Calculations on Mg-doped antipolar orthorhombic Pbca HfO2 with 3.12% Mg on the cation sites and 1.56% charge-compensating O vacancies on the O sites (coherent with the (111) plane of the polar phase at 0% biaxial strain, in its own most stable orientation, one SQS supercell (Hf31MgO63)) with DFT (PBEsol) (remark: not checked against measurements) yield a minimum pseudocubic lattice parameter of 5.002 Å, an intermediate pseudo-cubic cell parameter of 5.054 Å and a largest pseudocubic lattice parameter of 5.223 Å.

Calculations on m-Hf0.5Zr0.5O2 (P21/c) (coherent with the (111) plane of the polar phase at +1% biaxial strain, in its own most stable orientation, one SQS supercell (Hf16Zr16O64)) with r2SCAN meta-GGA (remark: not checked against measurements) yield a minimum pseudocubic lattice parameter of 4.944 Å, an intermediate pseudo-cubic cell parameter of 5.102 Å and a largest pseudocubic lattice parameter of 5.310 Å.

With r2SCAN+rVV10, we obtain for non-ferroelectric orthorhombic HfO2 with Pbcn symmetry (polar-phase (011) in-plane lattice, ε∥ = +1%, this phase in its lowest-energy epitaxial orientation) (remark: not checked against measurements) a minimum pseudocubic lattice parameter of 4.862 Å, an intermediate pseudo-cubic cell parameter of 5.283 Å and a largest pseudocubic lattice parameter of 5.561 Å.

Calculations on Ce-doped tetragonal ZrO2 (P42/nmc) with 12.5% of the cation sites substituted (coherent with the (111) plane of the polar phase at +2% biaxial strain, in its own most stable orientation, one SQS supercell (Zr28Ce4O64)) with r2SCAN meta-GGA (remark: not checked against measurements; the tetragonal cell is distorted, and is tetragonal only on average) yield a minimum pseudocubic lattice parameter of 5.169 Å, an intermediate pseudo-cubic cell parameter of 5.176 Å and a largest pseudocubic lattice parameter of 5.325 Å.

With DFT-LDA, we obtain for tetragonal (P42/nmc) ZrO2 with Gd on 6.25% of the cation sites and compensating vacancies on 1.56% of the O sites (clamped to the polar phase's (111) plane at +2% biaxial strain, in its own lowest orientation, one quasi-random Zr30Gd2O63 cell) (remark: not checked against measurements; the tetragonal cell is distorted, and is tetragonal only on average) a minimum pseudocubic lattice parameter of 5.096 Å, an intermediate pseudo-cubic cell parameter of 5.103 Å and a largest pseudocubic lattice parameter of 5.158 Å.

With DFT (PBEsol), we obtain for Gd-doped tetragonal (P42/nmc) Hf0.5Zr0.5O2 with Gd on 6.25% of cation sites and compensating vacancies on 1.56% of O sites (coherent with the (111) plane of the polar phase at 0% biaxial strain, in its own most stable orientation, one SQS supercell (Hf15Zr15Gd2O63)) (remark: not checked against measurements; the tetragonal cell is distorted, and is tetragonal only on average) a minimum pseudocubic lattice parameter of 5.098 Å, an intermediate pseudo-cubic cell parameter of 5.115 Å and a largest pseudocubic lattice parameter of 5.150 Å.

Calculations on monoclinic (P21/c) Hf0.5Zr0.5O2 with Y on 6.25% of the cation sites and compensating vacancies on 1.56% of the O sites (clamped to the polar phase's (001) plane at +1% biaxial strain, in its own lowest orientation, one quasi-random Hf15Zr15Y2O63 cell) with r2SCAN meta-GGA (remark: not checked against measurements) yield a minimum pseudocubic lattice parameter of 5.117 Å, an intermediate pseudo-cubic cell parameter of 5.285 Å and a largest pseudocubic lattice parameter of 5.331 Å.

With r2SCAN+rVV10, we obtain for Sn-doped orthorhombic Pbcn HfO2 with 37.5% of cation sites doped (zero stress, one Hf20Sn12O64 special quasirandom structure (SQS)) (remark: not checked against measurements) a minimum pseudocubic lattice parameter of 4.856 Å, an intermediate pseudo-cubic cell parameter of 5.202 Å and a largest pseudocubic lattice parameter of 5.708 Å.